Calculated properties

1. Pb₃S₂Se(010) surface in P2₁/m, monoclinic, 6.0 Å film: r2SCAN surface energy γ 0.14 J/m^2
2. Co₂Pt(110) surface in I4/mmm, tetragonal, 3.7 Å film: PBEsol+DMFT computed VBM–CBM gap 0.00 eV
3. Nb4CoAs in P4/mcc, neutral As-on-Nb antisite, 24-atom cell: HSE06 DOS near EF (about ±0.4 eV) 0.522 states/eV per atom
4. La4CoBi2 in I4/mmm, (100) surface, 5.0 Å film: PBEsol+DMFT maximum long-time d-shell magnetic moment in the paramagnetic phase 0.075 Bohr magnetons, maximum equal-time d-shell moment 1.421 Bohr magnetons, quasiparticle mass enhancement factor m*/mb 1.033
5. CoSbS₃ in C2/m, monoclinic, freestanding sheet, 1 layer: r2SCAN (remark: doubtful: the gap is so narrow that the bands may be crossed or inverted) computed VBM–CBM gap 0.11 eV
6. ZrPtSi₂ in P2₁/m, monoclinic: r2SCAN cell length a 3.760 Å, lattice constant b 3.916 Å, cell length c 9.119 Å
7. Ir, substitutional Co, 12.5% Co: optB88-vdW spin polarization around the Fermi energy 5.96 %
8. BaCoGa₆ in P4/mmm, tetragonal, Ni atom occupying a Co lattice site, 1 in 4: r2SCAN cell length a 4.311 Å, cell length c 8.215 Å, average distance from the dopant site to its 8 nearest neighbors 2.540 Å, volume change per atom 0.072 %
9. Ta5Mo2, (0001) film, about 13 Å thick ({111} on the underlying cubic axes), with Nb for the outermost Ta: MS0 WF 3.49 eV
10. PtPbBi₆I₁₂ in R3̄, rhombohedral, Se atom occupying an I lattice site (2-fold site), 1 in 24: LDA (remark: doubtful: it includes the strain energy of another functional's geometry) energy of substitution 0.96 eV
11. MgPb₃S₃Se in Cm, monoclinic: MACE-MPA-0 (machine-learned potential) ΔEf -0.71 eV/atom
12. TaW₂N₃ in P3m1, trigonal: r2SCAN DOS near EF (about ±0.4 eV) 0.593 states/eV per atom
13. InAl₂AsSb₂(010) surface in Imm2, orthorhombic, 6.5 Å film: r2SCAN+rVV10 electron affinity 4.93 eV
14. SrLaCo(001) surface in Cmcm, orthorhombic, 9.8 Å film: r2SCAN DOS near EF (about ±0.2 eV) 0.900 states/eV per atom
15. Hg₃S₂Se(010) surface in Cmc2₁, orthorhombic, 7.3 Å film: PET-MAD-S 1.6 (machine-learned potential) surface energy γ 0.19 J/m^2
16. In4Fe3RuGa4 in Imm2: PBEsol V/N 16.1 Å³/atom